DFT results

- NbPt3 [Pmmn], at 300 K: r2SCAN meta-GGA ω at 50% κph accumulation 63 cm-1, ω at 90% κph accumulation 133 cm-1
- tetragonal Cu₂MgSnSe₄ [I4̄, #82], for T = 300 K: r2SCAN meta-GGA ω at 50% κph accumulation 25 cm-1, ω at 90% κph accumulation 63 cm-1
- Na6ZnS4 [P63mc], at 300 K: r2SCAN meta-GGA ω at 50% κph accumulation 43 cm-1, ω at 90% κph accumulation 137 cm-1
- BaSeS3 [Pnma], at 300 K: r²SCAN+rVV10 ω at 50% κph accumulation 34 cm-1, ω at 90% κph accumulation 113 cm-1
- HfTi2S6 [P-31m], at 300 K: r²SCAN+rVV10 ω at 50% κph accumulation 36 cm-1, ω at 90% κph accumulation 91 cm-1
- hexagonal Cs₂Ni₃S₄ [P6₃/mmc, #194], for T = 600 K: r²SCAN+rVV10 ω at 50% κph accumulation 45 cm-1, ω at 90% κph accumulation 165 cm-1
- orthorhombic KAgNpS₃ [Cmcm, #63], for T = 300 K: r2SCAN meta-GGA ω at 50% κph accumulation 37 cm-1, ω at 90% κph accumulation 95 cm-1
- Y4Ga2O9 [P21/c], at 600 K: r2SCAN meta-GGA ω at 50% κph accumulation 42 cm-1, ω at 90% κph accumulation 142 cm-1
- orthorhombic BaErCuS₃ [Cmcm, #63], for T = 600 K: r2SCAN meta-GGA ω at 50% κph accumulation 56 cm-1, ω at 90% κph accumulation 111 cm-1
- monoclinic BaMn₂O(PO₄)₂ [C2, #5], for T = 600 K: r²SCAN+U ω at 50% κph accumulation 56 cm-1, ω at 90% κph accumulation 178 cm-1
- CaScO(BO3) [Pnma], at 300 K: r2SCAN meta-GGA ω at 50% κph accumulation 88 cm-1, ω at 90% κph accumulation 283 cm-1
- Cm6HfO12 [R-3], at 300 K: r2SCAN meta-GGA ω at 50% κph accumulation 41 cm-1, ω at 90% κph accumulation 104 cm-1